Formula  Symmetry  Case  Method  Remark  Result
rhombohedral TiHfCN  R3m  O on the N site, with 25% oxygen  DFT-LDA  -  near-Fermi-level density of states (DOS, window half-width ≈ 0.4 eV) 0.320 states/eV per atom
hexagonal LaRh3B2 (lanthanum rhodium boride)  P6/mmm  -  WC  -  near-Fermi-level density of states (DOS, window half-width ≈ 0.4 eV) 0.453 states/eV per atom
cubic Ti-Co-Be compound TiCo2Be  Fm-3m  W on the Ti site, with 12.5% tungsten  DFT (PBE)  doubtful  near-Fermi-level density of states (DOS, window half-width ≈ 0.4 eV) 0.387 states/eV per atom
monoclinic SnGe4 (tin germanide)  C2/m  P on the Ge site (site 1 of 4), with 6.25% phosphorus  DFT (PBE)  -  near-Fermi-level density of states (DOS, window half-width ≈ 0.4 eV) 0.153 states/eV per atom
trigonal Rh-Pd compound RhPd2  P-3m1  -  DFT (PBE)  -  near-Fermi-level density of states (DOS, window half-width ≈ 0.4 eV) 1.765 states/eV per atom
monoclinic Sb4S3Te3  Cm  -  DFT (PBEsol)  -  near-Fermi-level density of states (DOS, window half-width ≈ 0.4 eV) 0.299 states/eV per atom
rhombohedral KCuBi2O6 (potassium copper bismuth oxide)  R32  -  DFT (PBEsol)  doubtful  near-Fermi-level density of states (DOS, window half-width ≈ 0.4 eV) 0.446 states/eV per atom
cubic Li-Rh-Al compound LiRhAl2  Fm-3m  Cd on the Al site, 1 of 16 replaced  vdW-DF-cx  -  near-Fermi-level density of states (DOS, window half-width ≈ 0.4 eV) 0.372 states/eV per atom
orthorhombic SbI4  Imma  Pb on the Sb site, 1 of 6 replaced  PBE+D3(BJ)  -  near-Fermi-level density of states (DOS, window half-width ≈ 0.4 eV) 0.652 states/eV per atom
monoclinic Sn2Re2AsS7  Cm  dopants far apart  PBE+D3(BJ)  -  near-Fermi-level density of states (DOS, window half-width ≈ 0.4 eV) 0.281 states/eV per atom
Ag3AsS4  P-43m  -  DFT-LDA  doubtful  near-Fermi-level density of states (DOS, window half-width ≈ 0.4 eV) 0.161 states/eV per atom
trigonal Ga3AlN3P  P3m1  Cd on the Ga site (site 3 of 3), 1 of 12 replaced  DFT-LDA  -  near-Fermi-level density of states (DOS, window half-width ≈ 0.4 eV) 0.067 states/eV per atom
trigonal Sn2SiGe3  P3m1  -  DFT (r2SCAN)  -  near-Fermi-level density of states (DOS, window half-width ≈ 0.4 eV) 0.055 states/eV per atom
rhombohedral Co-Pt-Ni compound Co3Pt3Ni2  R3m  -  DFT (PBE)  -  near-Fermi-level density of states (DOS, window half-width ≈ 0.4 eV) 1.254 states/eV per atom; spin polarization P close to the Fermi level -60.25 %; maximum site-projected spin moment 1.983 μB
Sr2TiRuO6  P4/mmm  N substituting for O (next to 2 Ru), 8.33% N  vdW-DF-cx  -  near-Fermi-level density of states (DOS, window half-width ≈ 0.4 eV) 0.155 states/eV per atom
orthorhombic Ti2Zr3N5 (titanium zirconium nitride)  Immm  -  DFT (PBEsol)  -  near-Fermi-level density of states (DOS, window half-width ≈ 0.4 eV) 0.366 states/eV per atom
α-NiS  P6_3/mmc  Au on the Ni site, with 5.56% gold  RPBE  -  near-Fermi-level density of states (DOS, window half-width ≈ 0.4 eV) 0.813 states/eV per atom
orthorhombic YRe2SiC  Cmcm  -  revTPSS  -  near-Fermi-level density of states (DOS, window half-width ≈ 0.4 eV) 0.503 states/eV per atom
triclinic Al8C3Si3  P-1  neutral vacant Si site (8-fold site), calculated in a cell of 28 atoms  DFT (PBEsol)  -  near-Fermi-level density of states (DOS, window half-width ≈ 0.4 eV) 0.247 states/eV per atom
SnPtSe4 (tin platinum selenide)  -  Bi on the Sn site in a sheet, with 25% bismuth  DFT (PBEsol)  -  near-Fermi-level density of states (DOS, window half-width ≈ 0.4 eV) 0.162 states/eV per atom
tetragonal Mo-Cu-Al compound MoCuAl4  I4/mmm  -  PW91  -  near-Fermi-level density of states (DOS, window half-width ≈ 0.4 eV) 0.176 states/eV per atom
rhombohedral SnGe9 (tin germanide)  R3m  Al on the Sn site, 1 of 4 replaced  vdW-DF-cx  -  near-Fermi-level density of states (DOS, window half-width ≈ 0.4 eV) 0.080 states/eV per atom
rhombohedral InBNSb  R3m  C on the N site, 1 of 7 replaced  DFT (PBE)  -  near-Fermi-level density of states (DOS, window half-width ≈ 0.4 eV) 0.115 states/eV per atom
tetragonal CuBiOTe  P4/nmm  neutral Cu-on-Te antisite, calculated in a cell of 32 atoms  DFT (PBE)  -  near-Fermi-level density of states (DOS, window half-width ≈ 0.4 eV) 0.212 states/eV per atom
tetragonal Sr2RuNbO6 (strontium ruthenium niobium oxide)  I4/m  neutral vacant Sr site, calculated in a cell of 30 atoms  DFT (PBE)  doubtful  near-Fermi-level density of states (DOS, window half-width ≈ 0.4 eV) 0.302 states/eV per atom; spin polarization P close to the Fermi level -58.15 %; net spin magnetization integrated over the cell 4.999 μB
TiIrO4  Cmmm  Rh substituting for Ir, 1 in 4  DFT (PBE)  -  near-Fermi-level density of states (DOS, window half-width ≈ 0.4 eV) 0.360 states/eV per atom
SiGe7  Cm  neutral Ge vacancy (site 6 of 7), 32-atom cell  GFN1-xTB (tight binding)  -  near-Fermi-level density of states (DOS, window half-width ≈ 0.4 eV) 0.255 states/eV per atom
rhombohedral InAlPSb  R3m  As on the P site, 1 of 7 replaced  DFT (PBEsol)  -  near-Fermi-level density of states (DOS, window half-width ≈ 0.4 eV) 0.099 states/eV per atom
Si6C5Ge  Cm  -  DFT-LDA  -  near-Fermi-level density of states (DOS, window half-width ≈ 0.4 eV) 0.098 states/eV per atom
hcp Ir  P6_3/mmc  neutral interstitial Ir, calculated in a cell of 36 atoms  DFT (PBEsol)  -  near-Fermi-level density of states (DOS, window half-width ≈ 0.4 eV) 1.102 states/eV per atom
orthorhombic Nb2Cd3Sb2P2  Cmm2  -  LAK  -  near-Fermi-level density of states (DOS, window half-width ≈ 0.4 eV) 0.598 states/eV per atom
Re3MoO12  Cmmm  H substituting for O (site 5 of 7), 8.33% H  DFT-LDA  doubtful  near-Fermi-level density of states (DOS, window half-width ≈ 0.4 eV) 0.316 states/eV per atom